Relaxed structures from a DFT study of N on Si's site at the C core of the basal 90° Shockley partial in SiC (P63mc)

They can include metastable forms and reference structures, such as a clean host or a free molecule. Learned potentials proposed many of the starting structures, and made any amorphous part.

The defect in the dipole's cell (C448NSi447, charge -1), relaxed in r2SCAN:
896
Lattice="19.5304 -20.1947 -1.4829 17.7455 20.1947 1.5496 0 0 12.3107" pbc="T T T"
Si 5.229 -2.257 -0.059
C 19.101 -17.975 -0.027
Si 20.905 -17.36 -0.026
C 20.986 -15.461 -0.005
C 15.689 -15.423 -0.011
Si 17.465 -14.804 -0.004
Si 22.782 -14.845 -0.001
C 17.5 -12.909 0.015
C 22.817 -12.935 0.023
Si 15.738 -12.274 0.015
Si 21.045 -12.297 0.022
Si 26.392 -12.334 0.041
C 10.428 -10.404 0.023
C 15.736 -10.394 0.032
C 21.054 -10.399 0.04
C 26.401 -10.411 0.05
Si 13.962 -9.771 0.031
Si 19.275 -9.765 0.04
Si 24.621 -9.761 0.048
C 8.646 -7.934 0.008
C 13.94 -7.892 0.046
Si 10.412 -7.322 0.032
C 31.807 -5.32 0.029
Si 6.91 -4.846 -0.016
Si 28.178 -4.58 0.036
C 6.933 -2.994 -0.049
C 33.727 -2.814 -0.003
C 28.167 -2.605 0.002
Si 31.962 -2.151 -0.02
C 19.252 -7.867 0.057
C 24.616 -7.841 0.063
C 29.971 -7.832 0.051
Si 15.696 -7.255 0.055
Si 21.024 -7.237 0.063
Si 26.399 -7.186 0.065
C 10.399 -5.464 0.052
C 15.645 -5.372 0.076
C 20.97 -5.344 0.083
C 26.383 -5.263 0.079
Si 12.134 -4.8 0.074
Si 17.393 -4.727 0.083
Si 22.739 -4.698 0.092
C 12.083 -2.92 0.115
C 17.28 -2.835 0.105
C 22.624 -2.803 0.122
Si 10.323 -2.368 0.141
Si 15.482 -2.217 0.109
Si 20.797 -2.189 0.113
Si 26.226 -2.078 0.131
C 15.263 -0.332 0.133
C 20.583 -0.305 0.132
Si 18.778 0.322 0.119
Si 13.43 0.278 0.166
Si 24.051 0.369 0.192
C 25.844 -0.221 0.3
C 9.938 -0.538 0.395
C 8.351 -0.386 0.904
C 29.617 -0.195 1.304
Si 7.834 -2.328 1.396
Si 4.684 0.243 1.389
Si 31.408 0.386 1.427
C 4.925 2.153 1.448
Si 6.769 2.686 1.434
Si 18.247 -17.338 1.514
C 23.659 -15.486 1.536
C 18.329 -15.444 1.532
Si 14.834 -14.774 1.53
Si 20.115 -14.821 1.537
Si 7.763 -7.337 1.543
C 7.771 -5.485 1.527
C 4.387 -2.915 1.496
C 30.993 -2.761 1.532
Si 2.682 -2.216 1.479
Si 34.661 -2.187 1.531
Si 29.206 -2.052 1.501
C 2.843 -0.326 1.478
C 34.867 -0.294 1.495
Si 36.674 0.326 1.512
C 31.585 2.276 1.5
Si 33.361 2.881 1.516
Si 28.168 3.025 1.526
C 6.833 4.622 1.473
C 28.181 4.874 1.541
Si 29.95 5.457 1.54
C 8.639 7.199 1.549
C 12.208 9.773 1.548
Si 10.43 10.43 1.541
C 15.796 12.307 1.532
C 21.095 12.28 1.539
Si 17.581 12.93 1.531
Si 22.865 12.891 1.542
Si 12.24 12.971 1.528
C 17.635 14.82 1.512
C 22.889 14.758 1.524
Si 19.428 15.45 1.509
Si 14.094 15.483 1.506
C 19.539 17.342 1.483
Si 17.801 17.992 1.479
C 25.494 -12.968 1.57
C 14.857 -12.89 1.55
C 20.153 -12.919 1.558
Si 13.092 -12.264 1.551
Si 18.386 -12.286 1.557
Si 23.717 -12.313 1.567
C 13.086 -10.396 1.566
C 18.389 -10.396 1.574
C 23.728 -10.402 1.583
Si 11.311 -9.79 1.562
Si 16.614 -9.764 1.574
Si 21.945 -9.764 1.583
Si 27.291 -9.759 1.592
C 11.297 -7.925 1.57
C 16.588 -7.874 1.591
C 21.93 -7.858 1.6
C 27.295 -7.828 1.6
Si 13.051 -7.286 1.586
Si 18.353 -7.245 1.598
Si 23.708 -7.218 1.605
Si 29.078 -7.177 1.589
C 13.017 -5.414 1.609
C 18.297 -5.356 1.618
C 23.666 -5.317 1.625
C 29.089 -5.241 1.577
Si 9.52 -4.873 1.592
Si 14.751 -4.748 1.619
Si 20.055 -4.717 1.626
Si 25.446 -4.651 1.629
Si 30.921 -4.663 1.565
C 9.518 -3.026 1.642
C 14.655 -2.856 1.647
C 19.938 -2.823 1.649
Si 18.129 -2.202 1.645
C 10.537 2.09 1.638
C 15.95 2.202 1.636
C 21.256 2.229 1.64
C 26.432 2.392 1.637
Si 12.324 2.769 1.633
Si 17.711 2.837 1.63
Si 22.993 2.878 1.642
C 12.249 4.671 1.594
C 17.624 4.726 1.605
C 22.927 4.763 1.609
Si 8.632 5.26 1.55
Si 14.031 5.331 1.595
Si 19.387 5.366 1.604
Si 24.668 5.437 1.595
C 13.998 7.238 1.574
C 19.345 7.258 1.582
C 24.647 7.307 1.578
C 29.955 7.327 1.559
Si 12.208 7.858 1.564
Si 17.563 7.879 1.576
Si 22.873 7.9 1.579
Si 28.181 7.932 1.562
C 17.552 9.769 1.557
C 22.858 9.771 1.564
Si 15.777 10.406 1.55
Si 21.089 10.399 1.558
Si 26.398 10.396 1.566
C 25.353 -2.749 1.667
Si 12.87 -2.254 1.662
Si 23.49 -2.16 1.665
C 12.591 -0.374 1.737
C 17.929 -0.317 1.658
C 23.224 -0.28 1.717
Si 16.114 0.309 1.664
Si 21.425 0.338 1.675
Si 10.724 0.197 1.853
Si 26.625 0.546 1.882
Si 7.447 0.233 2.701
Si 28.831 0.551 2.807
C 5.581 -0.363 2.907
Si 6.923 -4.833 3.043
C 6.996 -2.955 2.984
Si 5.305 -2.253 2.987
C 32.229 -0.263 2.981
Si 2.029 0.315 2.996
Si 34.029 0.347 3.029
C 7.684 2.108 2.972
C 2.231 2.208 3.002
C 29.009 2.398 3.043
Si 4.053 2.807 2.987
Si 30.768 2.946 3.046
Si 5.936 5.3 3.026
C 14.968 14.838 3.049
Si 16.772 15.463 3.047
C 16.882 17.359 3.025
C 19.098 -17.971 3.056
Si 20.902 -17.352 3.059
C 20.986 -15.455 3.076
C 15.689 -15.423 3.066
Si 17.465 -14.803 3.073
Si 22.783 -14.841 3.081
C 17.5 -12.908 3.093
C 22.819 -12.932 3.103
Si 15.738 -12.274 3.093
Si 21.046 -12.295 3.101
Si 26.392 -12.332 3.12
C 10.429 -10.404 3.099
C 15.736 -10.394 3.109
C 21.054 -10.398 3.118
C 26.4 -10.41 3.127
Si 13.962 -9.772 3.108
Si 19.274 -9.764 3.117
Si 24.62 -9.76 3.126
C 8.646 -7.94 3.086
C 13.939 -7.893 3.123
C 19.251 -7.867 3.135
C 24.616 -7.84 3.141
C 29.971 -7.831 3.128
Si 10.414 -7.334 3.108
Si 15.696 -7.256 3.133
Si 21.024 -7.237 3.141
Si 26.398 -7.186 3.143
C 10.402 -5.482 3.124
C 31.807 -5.32 3.107
Si 28.177 -4.58 3.114
C 33.726 -2.814 3.077
C 28.167 -2.605 3.079
Si 31.962 -2.151 3.058
C 34.203 2.238 3.053
Si 9.552 2.686 3.125
C 9.535 4.619 3.109
C 14.946 4.71 3.14
C 20.284 4.738 3.147
C 25.549 4.836 3.135
C 30.813 4.821 3.074
Si 11.327 5.291 3.123
Si 16.718 5.354 3.139
Si 22.037 5.385 3.143
Si 27.304 5.473 3.091
C 11.315 7.215 3.105
C 16.677 7.252 3.118
C 22.001 7.27 3.122
C 27.298 7.334 3.1
Si 9.533 7.853 3.088
Si 14.89 7.872 3.111
Si 20.224 7.885 3.118
Si 25.523 7.922 3.113
C 9.538 9.779 3.08
C 14.884 9.77 3.092
C 20.209 9.767 3.1
C 25.513 9.782 3.106
Si 13.106 10.413 3.085
Si 18.438 10.402 3.093
Si 23.739 10.393 3.101
C 13.124 12.325 3.07
C 18.451 12.294 3.074
C 23.738 12.263 3.085
Si 14.917 12.942 3.067
Si 20.227 12.915 3.074
C 20.271 14.795 3.056
Si 22.048 15.412 3.062
C 15.645 -5.373 3.154
C 20.97 -5.344 3.161
C 26.382 -5.263 3.157
Si 12.133 -4.806 3.15
Si 17.393 -4.728 3.161
Si 22.739 -4.698 3.17
C 12.078 -2.924 3.188
C 17.282 -2.835 3.182
C 22.624 -2.803 3.199
Si 10.311 -2.388 3.212
Si 15.486 -2.217 3.188
Si 20.797 -2.19 3.191
Si 26.226 -2.078 3.209
C 15.268 -0.332 3.211
C 20.585 -0.305 3.209
Si 13.439 0.28 3.25
Si 18.78 0.322 3.194
C 13.263 2.172 3.182
C 18.616 2.215 3.173
C 23.871 2.261 3.188
Si 15.033 2.818 3.17
Si 20.365 2.852 3.174
Si 25.573 2.974 3.174
Si 24.051 0.369 3.27
C 25.844 -0.221 3.378
C 9.899 -0.559 3.485
C 8.311 -0.553 4.104
C 29.615 -0.195 4.381
C 4.425 -2.876 4.546
Si 7.883 -2.375 4.505
Si 2.7 -2.216 4.545
C 2.913 -0.322 4.514
Si 4.747 0.286 4.469
Si 31.406 0.387 4.505
C 4.937 2.178 4.523
Si 6.777 2.761 4.52
C 17.967 19.888 4.549
Si 18.244 -17.334 4.594
C 23.663 -15.483 4.618
C 18.329 -15.441 4.611
Si 14.834 -14.774 4.608
Si 20.114 -14.817 4.617
C 14.857 -12.89 4.628
C 20.153 -12.917 4.636
Si 13.092 -12.264 4.629
Si 18.385 -12.285 4.636
Si 23.717 -12.309 4.648
C 13.087 -10.397 4.644
Si 11.311 -9.792 4.641
C 11.297 -7.929 4.649
Si 7.763 -7.333 4.618
C 7.773 -5.477 4.6
Si 30.92 -4.663 4.643
C 30.992 -2.761 4.61
Si 34.659 -2.187 4.613
Si 29.205 -2.052 4.579
C 34.862 -0.293 4.579
Si 36.665 0.33 4.598
C 31.584 2.276 4.578
Si 33.36 2.882 4.594
Si 28.168 3.025 4.603
C 6.825 4.668 4.571
C 28.181 4.874 4.619
Si 8.632 5.278 4.631
Si 29.95 5.457 4.617
C 8.641 7.211 4.628
C 29.955 7.327 4.637
Si 12.208 7.861 4.642
Si 28.182 7.932 4.64
C 12.208 9.775 4.626
C 17.552 9.77 4.635
C 22.858 9.77 4.643
Si 10.43 10.431 4.619
Si 15.777 10.406 4.628
Si 21.09 10.399 4.636
Si 26.397 10.393 4.645
C 15.796 12.307 4.61
C 21.098 12.282 4.617
Si 17.58 12.93 4.609
Si 22.87 12.891 4.62
Si 12.239 12.971 4.606
C 17.633 14.819 4.592
C 22.903 14.76 4.602
Si 19.423 15.449 4.591
Si 14.094 15.483 4.585
C 19.526 17.341 4.572
Si 17.792 17.993 4.565
C 25.493 -12.959 4.656
C 18.389 -10.396 4.652
C 23.727 -10.4 4.662
Si 16.614 -9.764 4.652
Si 21.945 -9.763 4.661
Si 27.291 -9.759 4.671
C 16.588 -7.874 4.669
C 21.929 -7.857 4.677
C 27.294 -7.828 4.678
Si 13.051 -7.288 4.664
Si 18.353 -7.245 4.676
Si 23.708 -7.218 4.683
Si 29.077 -7.178 4.667
C 13.016 -5.416 4.686
C 18.297 -5.357 4.696
C 23.666 -5.317 4.703
C 29.089 -5.241 4.655
Si 9.536 -4.898 4.672
Si 14.751 -4.748 4.696
Si 20.056 -4.717 4.704
Si 25.446 -4.651 4.707
C 9.554 -3.07 4.724
C 14.654 -2.857 4.722
C 19.94 -2.824 4.726
C 25.353 -2.75 4.744
Si 12.867 -2.255 4.738
Si 18.132 -2.203 4.723
Si 23.49 -2.16 4.743
C 17.936 -0.317 4.733
Si 16.126 0.31 4.738
C 10.523 2.089 4.703
C 15.954 2.203 4.712
C 21.256 2.229 4.718
C 26.432 2.392 4.715
Si 12.317 2.769 4.706
Si 17.713 2.838 4.707
Si 22.993 2.878 4.72
C 12.247 4.673 4.67
C 17.625 4.727 4.683
C 22.927 4.763 4.687
Si 14.03 5.331 4.672
Si 19.387 5.367 4.681
Si 24.668 5.437 4.673
C 13.998 7.239 4.652
C 19.345 7.258 4.66
C 24.648 7.307 4.656
Si 17.564 7.88 4.654
Si 22.873 7.899 4.657
C 12.59 -0.372 4.809
C 23.224 -0.28 4.795
Si 21.425 0.337 4.753
Si 10.71 0.189 4.934
Si 26.625 0.546 4.96
Si 7.49 0.212 5.824
Si 28.83 0.551 5.885
C 5.621 -0.358 5.976
C 7.699 2.104 6.038
C 19.101 -17.971 6.129
Si 20.906 -17.353 6.134
C 15.689 -15.422 6.144
Si 6.931 -4.832 6.128
C 7.01 -2.962 6.074
Si 5.328 -2.247 6.067
Si 31.959 -2.151 6.136
C 32.225 -0.263 6.059
Si 2.076 0.313 6.062
Si 34.023 0.349 6.108
C 2.243 2.208 6.076
C 34.201 2.24 6.132
C 29.009 2.398 6.121
Si 4.065 2.81 6.074
Si 30.767 2.947 6.124
Si 5.937 5.315 6.118
C 13.124 12.326 6.148
Si 14.917 12.943 6.146
C 14.968 14.838 6.128
C 20.283 14.805 6.132
Si 22.064 15.426 6.13
Si 16.771 15.463 6.127
C 16.879 17.359 6.108
C 20.987 -15.457 6.153
Si 17.464 -14.803 6.152
Si 22.785 -14.844 6.162
C 17.5 -12.908 6.171
C 22.819 -12.934 6.183
Si 15.737 -12.273 6.171
Si 21.046 -12.296 6.18
Si 26.393 -12.332 6.203
C 10.429 -10.402 6.179
C 15.735 -10.393 6.187
C 21.055 -10.398 6.196
C 26.4 -10.41 6.208
Si 13.962 -9.771 6.187
Si 19.274 -9.764 6.195
Si 24.621 -9.76 6.205
C 8.644 -7.933 6.165
C 13.938 -7.893 6.203
C 19.251 -7.867 6.212
C 24.616 -7.84 6.219
C 29.971 -7.831 6.207
Si 10.416 -7.339 6.191
Si 15.695 -7.256 6.211
Si 21.024 -7.237 6.219
Si 26.398 -7.186 6.221
C 10.408 -5.493 6.21
C 15.644 -5.373 6.232
C 20.97 -5.344 6.239
C 26.382 -5.263 6.235
C 31.806 -5.32 6.185
Si 12.136 -4.808 6.229
Si 17.393 -4.728 6.238
Si 22.739 -4.698 6.248
Si 28.177 -4.58 6.192
C 33.723 -2.814 6.155
C 28.166 -2.605 6.157
Si 9.562 2.692 6.2
Si 15.035 2.821 6.244
C 9.538 4.626 6.184
C 14.949 4.713 6.216
C 20.284 4.738 6.225
C 25.549 4.836 6.213
C 30.813 4.821 6.151
Si 11.33 5.296 6.2
Si 16.72 5.355 6.216
Si 22.037 5.385 6.221
Si 27.304 5.473 6.169
C 11.317 7.219 6.182
C 16.678 7.253 6.195
C 22.001 7.27 6.2
C 27.298 7.335 6.178
Si 9.534 7.858 6.168
Si 14.891 7.873 6.188
Si 20.224 7.886 6.196
Si 25.523 7.922 6.191
C 9.538 9.782 6.158
C 14.884 9.772 6.17
C 20.209 9.768 6.178
C 25.513 9.782 6.185
Si 13.106 10.414 6.163
Si 18.44 10.404 6.171
Si 23.739 10.393 6.179
C 18.455 12.298 6.151
C 23.739 12.263 6.163
Si 20.233 12.92 6.151
C 12.087 -2.928 6.267
C 17.283 -2.836 6.259
C 22.624 -2.803 6.277
Si 10.322 -2.393 6.29
Si 15.487 -2.218 6.264
Si 20.797 -2.19 6.269
Si 26.226 -2.078 6.287
C 15.284 -0.332 6.279
C 20.585 -0.305 6.287
Si 13.465 0.281 6.311
Si 18.78 0.322 6.273
Si 24.051 0.369 6.348
C 13.267 2.175 6.25
C 18.616 2.215 6.251
C 23.871 2.261 6.266
Si 20.365 2.852 6.252
Si 25.573 2.974 6.252
C 25.844 -0.221 6.456
C 9.915 -0.561 6.561
C 8.345 -0.55 7.23
C 29.614 -0.195 7.46
C 4.442 -2.873 7.62
Si 7.897 -2.354 7.598
Si 2.715 -2.215 7.624
C 2.94 -0.323 7.588
C 34.866 -0.293 7.648
Si 4.798 0.278 7.572
Si 31.405 0.387 7.584
C 4.957 2.172 7.603
Si 6.803 2.735 7.602
C 19.546 17.346 7.642
Si 17.804 17.993 7.639
C 17.998 19.889 7.614
Si 18.246 -17.337 7.669
C 18.329 -15.443 7.688
Si 14.834 -14.774 7.686
Si 20.114 -14.82 7.694
C 25.497 -12.973 7.737
C 14.856 -12.89 7.706
C 20.153 -12.919 7.714
Si 13.092 -12.263 7.707
Si 18.385 -12.286 7.713
Si 23.719 -12.315 7.727
C 13.086 -10.396 7.722
C 18.389 -10.396 7.73
C 23.729 -10.403 7.74
Si 11.311 -9.79 7.722
Si 16.614 -9.764 7.73
Si 21.946 -9.765 7.739
Si 27.292 -9.759 7.749
C 11.297 -7.926 7.734
C 16.588 -7.874 7.747
Si 7.762 -7.324 7.7
Si 13.05 -7.285 7.745
Si 29.078 -7.177 7.745
C 7.774 -5.464 7.688
C 29.089 -5.241 7.733
Si 30.92 -4.663 7.72
C 30.991 -2.761 7.688
Si 34.661 -2.187 7.686
Si 29.205 -2.052 7.657
Si 36.672 0.33 7.664
C 31.584 2.277 7.656
Si 33.359 2.883 7.672
Si 28.168 3.025 7.681
C 6.836 4.654 7.653
C 12.256 4.68 7.746
C 28.181 4.874 7.697
Si 8.638 5.278 7.709
Si 14.034 5.335 7.749
Si 29.95 5.457 7.695
C 8.642 7.211 7.705
C 14 7.242 7.729
C 19.345 7.259 7.738
C 24.647 7.307 7.734
C 29.955 7.327 7.715
Si 12.21 7.863 7.719
Si 17.564 7.881 7.732
Si 22.873 7.9 7.735
Si 28.181 7.933 7.718
C 12.208 9.776 7.703
C 17.553 9.771 7.713
C 22.859 9.771 7.721
Si 10.43 10.432 7.697
Si 15.778 10.407 7.706
Si 21.091 10.401 7.714
Si 26.396 10.397 7.723
C 15.798 12.308 7.687
C 21.1 12.285 7.694
Si 17.584 12.932 7.687
Si 22.871 12.897 7.696
Si 12.239 12.971 7.684
C 17.639 14.822 7.668
C 22.907 14.77 7.675
Si 14.093 15.483 7.663
Si 19.432 15.452 7.667
C 21.93 -7.858 7.755
C 27.295 -7.828 7.756
Si 18.353 -7.245 7.754
Si 23.708 -7.218 7.761
C 13.015 -5.413 7.768
C 18.297 -5.357 7.774
C 23.666 -5.317 7.78
Si 9.539 -4.89 7.751
Si 14.751 -4.748 7.775
Si 20.056 -4.717 7.782
Si 25.446 -4.651 7.785
C 9.556 -3.069 7.798
C 14.657 -2.858 7.801
C 19.939 -2.824 7.804
C 25.352 -2.749 7.822
Si 12.872 -2.254 7.815
Si 18.13 -2.203 7.801
Si 23.49 -2.16 7.821
C 17.933 -0.317 7.813
Si 16.12 0.309 7.818
Si 21.424 0.337 7.831
C 10.548 2.102 7.766
C 15.952 2.203 7.789
C 21.256 2.229 7.796
C 26.432 2.392 7.793
Si 12.327 2.779 7.776
Si 17.711 2.838 7.785
Si 22.992 2.878 7.798
C 17.625 4.727 7.76
C 22.927 4.763 7.764
Si 19.387 5.367 7.759
Si 24.668 5.437 7.751
C 12.644 -0.369 7.855
C 23.223 -0.28 7.873
Si 10.803 0.202 7.967
Si 26.624 0.546 8.038
Si 28.83 0.551 8.964
C 5.664 -0.368 9.076
C 32.229 -0.263 9.135
Si 7.712 0.202 9.055
Si 2.061 0.31 9.124
C 7.75 2.103 9.124
C 2.244 2.205 9.147
C 19.102 -17.975 9.205
Si 20.908 -17.36 9.209
C 20.986 -15.461 9.229
C 15.689 -15.423 9.222
Si 17.465 -14.804 9.229
Si 22.783 -14.847 9.236
C 17.499 -12.909 9.248
Si 15.737 -12.274 9.248
C 8.645 -7.933 9.242
Si 6.946 -4.798 9.223
C 7.042 -2.893 9.196
C 33.726 -2.814 9.23
C 28.166 -2.605 9.235
Si 5.331 -2.231 9.158
Si 31.962 -2.151 9.213
Si 34.03 0.348 9.183
C 34.203 2.239 9.208
C 29.008 2.398 9.199
Si 4.072 2.793 9.154
Si 30.767 2.947 9.202
C 4.136 4.7 9.181
C 30.812 4.821 9.229
Si 5.944 5.292 9.199
Si 27.304 5.474 9.247
Si 9.535 7.854 9.246
C 9.538 9.78 9.237
C 14.884 9.772 9.247
Si 13.106 10.414 9.241
Si 18.441 10.405 9.249
C 13.124 12.326 9.225
C 18.458 12.299 9.229
C 23.74 12.268 9.239
Si 14.918 12.943 9.223
Si 20.236 12.923 9.229
C 14.969 14.838 9.204
C 20.289 14.807 9.209
Si 22.073 15.432 9.208
Si 16.773 15.464 9.202
C 16.882 17.359 9.178
C 22.817 -12.936 9.258
Si 21.045 -12.297 9.256
Si 26.394 -12.335 9.279
C 10.428 -10.403 9.257
C 15.736 -10.393 9.265
C 21.055 -10.399 9.273
C 26.401 -10.411 9.284
Si 13.962 -9.771 9.264
Si 19.275 -9.765 9.273
Si 24.622 -9.761 9.282
C 13.939 -7.892 9.281
C 19.252 -7.867 9.29
C 24.616 -7.841 9.296
C 29.971 -7.831 9.284
Si 10.413 -7.326 9.274
Si 15.696 -7.255 9.289
Si 21.024 -7.237 9.296
Si 26.399 -7.186 9.298
C 10.4 -5.474 9.298
C 15.645 -5.373 9.31
C 20.97 -5.344 9.316
C 26.382 -5.263 9.313
C 31.807 -5.32 9.262
Si 12.129 -4.793 9.308
Si 17.393 -4.728 9.316
Si 22.739 -4.698 9.325
Si 28.177 -4.58 9.269
C 12.065 -2.915 9.345
C 17.283 -2.836 9.338
Si 10.292 -2.32 9.348
Si 15.486 -2.217 9.343
Si 20.797 -2.189 9.347
C 13.264 2.173 9.33
C 18.614 2.215 9.329
C 23.871 2.261 9.343
Si 9.587 2.698 9.27
Si 15.033 2.818 9.323
Si 20.364 2.852 9.329
Si 25.573 2.974 9.329
C 9.551 4.628 9.26
C 14.948 4.711 9.294
C 20.283 4.738 9.303
C 25.549 4.836 9.291
Si 11.336 5.298 9.277
Si 16.719 5.354 9.294
Si 22.037 5.385 9.299
C 11.319 7.22 9.26
C 16.678 7.252 9.273
C 22.001 7.271 9.278
C 27.298 7.335 9.255
Si 14.891 7.873 9.266
Si 20.225 7.887 9.274
Si 25.523 7.923 9.269
C 20.21 9.77 9.256
C 25.513 9.784 9.263
Si 23.74 10.397 9.257
C 22.624 -2.803 9.355
Si 26.226 -2.078 9.364
C 15.274 -0.332 9.366
C 20.583 -0.305 9.366
Si 13.447 0.277 9.395
Si 18.778 0.322 9.352
Si 24.05 0.369 9.426
C 10.001 -0.491 9.474
C 25.843 -0.221 9.533
C 29.616 -0.195 10.537
C 2.889 -0.328 10.638
Si 18.247 -17.339 10.746
C 4.412 -2.905 10.681
Si 2.702 -2.215 10.692
Si 29.206 -2.052 10.734
C 34.869 -0.294 10.726
Si 4.765 0.232 10.672
Si 36.677 0.326 10.741
Si 31.407 0.386 10.66
C 4.957 2.143 10.684
C 31.584 2.276 10.733
Si 6.8 2.677 10.666
Si 33.36 2.882 10.749
C 6.844 4.614 10.743
C 17.637 14.821 10.744
Si 14.094 15.483 10.74
Si 19.43 15.452 10.742
C 19.539 17.343 10.71
Si 17.802 17.994 10.709
C 17.986 19.888 10.678
C 18.329 -15.445 10.765
Si 14.834 -14.774 10.764
Si 20.114 -14.822 10.77
C 25.494 -12.971 10.808
C 14.856 -12.89 10.784
C 20.152 -12.92 10.791
Si 13.092 -12.263 10.784
Si 18.385 -12.287 10.791
Si 23.717 -12.314 10.801
C 13.086 -10.396 10.799
C 18.39 -10.396 10.808
C 23.729 -10.403 10.816
Si 11.311 -9.789 10.799
Si 16.614 -9.764 10.807
Si 21.946 -9.765 10.816
Si 27.292 -9.76 10.826
C 11.297 -7.925 10.809
C 16.589 -7.874 10.825
C 21.93 -7.858 10.833
C 27.295 -7.828 10.833
Si 7.766 -7.324 10.775
Si 13.051 -7.283 10.82
Si 18.353 -7.245 10.832
Si 23.708 -7.218 10.838
Si 29.078 -7.178 10.822
C 7.775 -5.466 10.768
C 13.015 -5.411 10.842
C 29.089 -5.241 10.81
Si 9.523 -4.845 10.829
Si 30.92 -4.663 10.798
C 30.993 -2.761 10.765
Si 7.815 -2.293 10.81
Si 34.663 -2.187 10.763
Si 28.168 3.025 10.759
C 12.253 4.672 10.825
C 17.624 4.726 10.838
C 22.927 4.763 10.842
C 28.18 4.874 10.775
Si 8.639 5.26 10.786
Si 14.032 5.332 10.828
Si 19.387 5.366 10.837
Si 24.668 5.437 10.829
Si 29.95 5.457 10.773
C 8.641 7.2 10.784
C 13.999 7.239 10.807
C 19.345 7.259 10.815
C 24.647 7.307 10.811
C 29.954 7.327 10.792
Si 12.209 7.86 10.798
Si 17.564 7.88 10.809
Si 22.873 7.901 10.813
Si 28.181 7.933 10.796
C 12.208 9.774 10.782
C 17.552 9.77 10.79
C 22.86 9.772 10.798
Si 10.43 10.43 10.775
Si 15.778 10.407 10.783
Si 21.093 10.404 10.791
Si 26.397 10.398 10.801
C 15.798 12.308 10.765
C 21.104 12.29 10.772
Si 17.583 12.931 10.764
Si 22.878 12.904 10.773
Si 12.24 12.971 10.762
C 22.921 14.78 10.752
C 18.297 -5.357 10.852
C 23.666 -5.317 10.858
Si 14.75 -4.746 10.852
Si 20.056 -4.717 10.859
Si 25.446 -4.651 10.862
C 9.519 -2.983 10.889
C 14.652 -2.855 10.878
C 19.939 -2.823 10.882
C 25.352 -2.749 10.9
Si 12.863 -2.252 10.887
Si 18.13 -2.202 10.879
Si 23.489 -2.159 10.899
C 7.787 -0.324 10.881
C 17.93 -0.317 10.892
Si 16.116 0.309 10.899
Si 21.424 0.337 10.909
C 10.545 2.094 10.85
C 15.95 2.202 10.869
C 21.256 2.229 10.874
C 26.432 2.392 10.87
Si 12.326 2.768 10.858
Si 17.71 2.837 10.864
Si 22.992 2.878 10.875
C 12.589 -0.373 10.957
C 23.223 -0.28 10.951
Si 10.705 0.187 11.01
Si 26.625 0.546 11.115
N 7.858 0.367 12.003
Si 28.831 0.551 12.041
C 5.303 -0.481 12.215
C 32.23 -0.264 12.213
Si 2.067 0.297 12.21
C 7.762 1.927 12.175
C 2.243 2.197 12.226
Si 4.066 2.792 12.221
Si 34.03 0.347 12.26
C 34.203 2.238 12.286
C 29.009 2.398 12.276
Si 30.768 2.946 12.28
C 9.537 4.6 12.341
C 4.132 4.701 12.252
C 30.813 4.821 12.307
Si 5.937 5.295 12.264
Si 27.303 5.473 12.324
C 11.315 7.211 12.337
C 27.297 7.334 12.333
Si 9.533 7.85 12.323
Si 14.89 7.872 12.344
Si 25.523 7.923 12.346
C 9.538 9.777 12.314
C 14.884 9.771 12.325
C 20.209 9.768 12.332
C 25.513 9.784 12.34
Si 13.106 10.413 12.318
Si 18.439 10.404 12.326
Si 23.74 10.398 12.334
C 13.124 12.325 12.303
C 18.454 12.296 12.306
C 23.741 12.27 12.318
Si 14.918 12.943 12.3
Si 20.231 12.919 12.307
C 14.969 14.838 12.282
C 20.279 14.799 12.285
Si 22.059 15.422 12.279
Si 16.773 15.464 12.279
C 16.884 17.359 12.254
C 13.26 2.172 12.414
C 18.615 2.215 12.407
C 23.871 2.261 12.421
Si 9.6 2.663 12.358
Si 15.031 2.817 12.403
Si 20.364 2.852 12.407
Si 25.573 2.974 12.407
C 14.946 4.71 12.373
C 20.283 4.738 12.38
C 25.549 4.836 12.368
Si 11.332 5.285 12.355
Si 16.718 5.353 12.372
Si 22.037 5.385 12.377
C 16.677 7.251 12.351
C 22.001 7.27 12.355
Si 20.224 7.886 12.35
C 17.987 19.885 13.764
